## Pd2Si (space group P-62m, No. 189), Ag solute, rich limits set by the pure elements or spontaneous vacancies, ignoring other compounds
RPBE on r²SCAN geometries results
remark: the same calculation in r2SCAN missed its lab check
equilibrium activation energy of diffusion by Pd vacancies, from its most stable site (Pd-rich): 3.72 eV
equilibrium activation energy of diffusion by Pd vacancies, from its most stable site (Si-rich): 1.54 eV